Q: What does DFT (r2SCAN) give for Ba<sub>5</sub>HfN<sub>4</sub>F<sub>2</sub> (Amm2)?
A: The bulk modulus is 60 GPa.

Task: estimate the r2SCAN+U result for Pb<sub>2</sub>Cu(PO<sub>4</sub>)<sub>2</sub> (C2/m).
Answer: mean Bader charge (Pb) 1.54 e, mean Bader charge (Cu) 1.28 e, mean Bader charge (P) 3.85 e and mean Bader charge (O) -1.51 e

Task: estimate the r2SCAN+rVV10 result for Y<sub>4</sub>SiSb<sub>2</sub> (I-42d).
Answer: energy of formation -1.1 eV/atom

Task: estimate the r2SCAN+rVV10 result for Ba<sub>3</sub>In<sub>8</sub>Bi<sub>3</sub> (Immm).
Answer: energy of formation -0.5 eV/atom

Task: estimate the r2SCAN+rVV10 result for Rb<sub>3</sub>Ge<sub>2</sub>I<sub>7</sub> (I4/mmm).
Answer: mean Bader basin volume (Rb) 32.1 Å³, mean Bader basin volume (Ge) 18.4 Å³ and mean Bader basin volume (I) 51.3 Å³

Task: estimate the hybrid DFT (HSE06) result for MgCoP<sub>4</sub>O<sub>12</sub> (C2/c).
Answer: sizes of the largest moments within atomic spheres (Co) 2.64 μB

Q: What does r2SCAN+U give for Ba<sub>2</sub>AgCo<sub>3</sub>F<sub>12</sub> (C2/m)?
A: The field gradient Vzz (Ag) is 3.80 ×10²¹ V/m², the field gradient's asymmetry (Ag) is 0.28, the field gradient Vzz (Ba) is 7.83 ×10²¹ V/m², the field gradient's asymmetry (Ba) is 0.36, the quadrupole coupling size (Ba) is 44.7 MHz and the highest NQR line (Ba) is 22.8 MHz.

Task: estimate the hybrid DFT (HSE06) result for RbTbO<sub>2</sub> (R-3m) (remark: 4f levels left out).
Answer: computed least direct gap 5.21 eV

Q: What does r2SCAN+rVV10 give for Rb<sub>4</sub>Ce<sub>3</sub>HfSe<sub>8</sub> (R-3m)?
A: The electrons per atom (filled shells, Se 4p) is 4.8 and the band centre from the Fermi level (filled shells, Se 4p) is -3.78 eV.

Task: estimate the DFT (r2SCAN) result for SrLaGe<sub>2</sub> (Pmc2<sub>1</sub>).
Answer: states at the Fermi level 0.50 per eV per atom

Q: What does DFT (r2SCAN) give for LiU<sub>2</sub>PuS<sub>4</sub> (P2/m)?
A: The field gradient Vzz (Li) is 0.02 ×10²¹ V/m².

Q: What does r2SCAN+rVV10 give for C<sub>12</sub>H<sub>22</sub>N<sub>4</sub>O<sub>2</sub> (Fdd2)?
A: The electrons per atom (filled shells, C 2p) is 2.7, the band centre from the valence band top (filled shells, C 2p) is -5.79 eV, the electrons per atom (filled shells, H 1s) is 0.7, the band centre from the valence band top (filled shells, H 1s) is -5.63 eV, the electrons per atom (filled shells, O 2p) is 4.7 and the band centre from the valence band top (filled shells, O 2p) is -4.29 eV.

Q: What does r2SCAN + spin-orbit coupling give for PS2 (P21)?
A: The valence spin splitting is 5 meV and the conduction spin splitting is 0.00 meV.

Q: What does DFT (r2SCAN) give for Ba<sub>3</sub>Al<sub>2</sub>ThO<sub>8</sub> (P-3m1)?
A: The energy above hull is 66 meV/atom, the cohesive energy is 6.31 eV/atom, the density is 5.88 g/cm³ and the formation energy with spin-orbit coupling is -3.312 eV/atom.

Q: What does r2SCAN+U give for NiSc<sub>2</sub>B<sub>4</sub>O<sub>10</sub> (P2<sub>1</sub>/c)?
A: The magnetisation is 0.17 T.

Q: What does r2SCAN+rVV10 give for YCuTe2 (P2/m)?
A: The shear modulus is 22.8 GPa, the Young's modulus is 59.4 GPa, the Poisson ratio is 0.30, the density is 6.16 g/cm³, the hydrostatic bulk modulus is 50.1 GPa and the universal anisotropy index is 1.4.

Task: estimate the DFT (r2SCAN) result for Ru4Ga3B2 (P4/mmm).
Answer: resistivity times mean free path along worst axis 32.1 ×10⁻¹⁶ Ω m²

Q: What does r2SCAN+rVV10 give for Ba<sub>3</sub>Ir (P6<sub>3</sub>/mcm) (remark: metallic, and in good metals electrons carry most of the heat)?
A: The bulk over shear modulus is 1.80, the longitudinal sound speed is 1.79 km/s, the transverse sound speed is 1.01 km/s, the mean sound speed is 1.12 km/s, the Debye temperature is 91 K and the minimum lattice thermal conductivity is 0.16 W/(m K).

Task: estimate the r2SCAN+U result for Rb2CrPu3O12 (C2/m).
Answer: electrons per atom (filled shells, Pu 5f) 4.7, band centre from the valence band top (filled shells, Pu 5f) -2.19 eV, electrons per atom (filled shells, O 2p) 4.5 and band centre from the valence band top (filled shells, O 2p) -2.88 eV

Task: estimate the r2SCAN+rVV10 result for KAgZrSe<sub>3</sub> (P2<sub>1</sub>/m).
Answer: mean electron mass 0.74 m_e

Q: What does DFT (r2SCAN) give for HfCu<sub>2</sub>Zn<sub>2</sub> (Pmmn)?
A: The mean Bader charge (Hf) is 1.39 e, the mean Bader charge (Cu) is -0.49 e and the mean Bader charge (Zn) is -0.21 e.

Q: What does DFT (r2SCAN) give for Ba2Pd5Pt5 (Pmmm)?
A: The unscreened plasma energy of free electrons is 4.25 eV, the least unscreened plasma energy over polarisations is 3.56 eV, the plasmonic quality −ε1/ε2 at 633 nm is 0.24, the sunlight absorbed by an opaque piece is 37 %, the daylight through a 10 nm film is 21 % and the width of hyperbolic range is 0.00 eV.

Task: estimate the r2SCAN+U result for Rb<sub>3</sub>La<sub>2</sub>PuO<sub>6</sub> (C2/m).
Answer: net moment 0.0 μB/atom

Q: What does r2SCAN + spin-orbit coupling give for Sn3TeS8 (R-3m)?
A: The r2SCAN gap with the coupling is 0.56 eV.